Calculated properties

hexagonal Gd3Au7Sn3 (P63/m) was studied in r²SCAN, where its N(EF) with SOC equals 0.41 per eV per atom.
monoclinic Rb3ThPu2S6 (C2/m) was studied in r2SCAN+rVV10, where its N(EF) with SOC equals 0.63 per eV per atom.
BiCoSe2 (R-3m) was studied in r²SCAN, where its N(EF) with SOC equals 0.26 per eV per atom.
Within r²SCAN, cubic Y4Ir7Ge6 (Im-3m) is found to have a N(EF) with SOC of 0.33 per eV per atom.
orthorhombic Sc2ZrOs3Si3 (Amm2) was studied in r²SCAN, where its N(EF) with SOC equals 0.25 per eV per atom and its SOC-corrected cohesive energy equals 6.53 eV atom⁻¹.
orthorhombic Sc2PtSb (Amm2) was studied in r²SCAN, where its N(EF) with SOC equals 0.37 per eV per atom.
Within r2SCAN+rVV10, monoclinic Co2PtNb4Se12 (C2/m) is found to have a N(EF) with SOC of 0.15 per eV per atom.
ZnSn2As3 (Cc) was studied in r2SCAN+rVV10, where its N(EF) with SOC equals 0.34 per eV per atom.
orthorhombic IrPt2Zn8 (Immm) was studied in r²SCAN, where its N(EF) with SOC equals 0.31 per eV per atom and its SOC-corrected cohesive energy equals 2.96 eV atom⁻¹.
monoclinic Rb3CeTh2Se6 (C2/m) was studied in r2SCAN+rVV10, where its N(EF) with SOC equals 0.73 per eV per atom.
orthorhombic TiCuAu4 (Pmmm) was studied in r²SCAN, where its N(EF) with SOC equals 0.52 per eV per atom.
Within r²SCAN, hexagonal YHf3N4 (P63/mmc) is found to have a N(EF) with SOC of 0.28 per eV per atom and a SOC-corrected cohesive energy of 7.07 eV atom⁻¹.
Within r²SCAN, K3CaNp2O9 (P-3m1) is found to have a N(EF) with SOC of 0.74 per eV per atom.
orthorhombic Hf2Ni2Si3 (Cmcm) was studied in r²SCAN, where its N(EF) with SOC equals 0.36 per eV per atom and its SOC-corrected cohesive energy equals 5.77 eV atom⁻¹.
Within r²SCAN, orthorhombic Hf3CBi (Cmcm) is found to have a N(EF) with SOC of 0.41 per eV per atom.
tetragonal Ba8Sb5S (I-4) was studied in r2SCAN+rVV10, where its N(EF) with SOC equals 0.44 per eV per atom.
orthorhombic LaUS3 (Pnma) was studied in r²SCAN, where its N(EF) with SOC equals 0.13 per eV per atom.
Within r²SCAN, monoclinic Sr3Pt2Ga4 (C2/m) is found to have a N(EF) with SOC of 0.53 per eV per atom.
Within r2SCAN+rVV10, tetragonal Sr2CaPd3Sb4 (P-4m2) is found to have a N(EF) with SOC of 0.47 per eV per atom.
WAlGe (F222) was studied in r²SCAN, where its N(EF) with SOC equals 0.43 per eV per atom.
MgMnPdAu (F-43m) was studied in r²SCAN, where its N(EF) with SOC equals 0.29 per eV per atom.
Within r²SCAN, orthorhombic Ca8Mg2Sn (Immm) is found to have a N(EF) with SOC of 0.66 per eV per atom.
rhombohedral Zr4C2Te (R-3m) was studied in r²SCAN, where its N(EF) with SOC equals 0.34 per eV per atom.
hexagonal TiNb3Te6 (P6322) was studied in r2SCAN+rVV10, where its N(EF) with SOC equals 0.28 per eV per atom.
Rb2YTe3O12 (R-3m) was studied in r²SCAN, where its N(EF) with SOC equals 0.33 per eV per atom.
orthorhombic Ca5Ag2Au2 (Cmce) was studied in r²SCAN, where its N(EF) with SOC equals 0.53 per eV per atom.
Sr3InGaSn2 (Imm2) was studied in r²SCAN, where its N(EF) with SOC equals 0.28 per eV per atom.
Within r²SCAN, Ta6W3Ru (P21/m) is found to have a N(EF) with SOC of 0.52 per eV per atom and a SOC-corrected cohesive energy of 7.59 eV atom⁻¹.
orthorhombic Pd3SnTe (Pmmn) was studied in r2SCAN+rVV10, where its N(EF) with SOC equals 0.40 per eV per atom.
hexagonal Sc4C2SbS (P-6m2) was studied in r²SCAN, where its N(EF) with SOC equals 0.16 per eV per atom.
monoclinic La6Ir3Ge (P21/m) was studied in r²SCAN, where its N(EF) with SOC equals 0.57 per eV per atom.
Within r²SCAN, tetragonal Hf2Co5ZnB2 (P4/mbm) is found to have a N(EF) with SOC of 0.22 per eV per atom and a SOC-corrected cohesive energy of 5.35 eV atom⁻¹.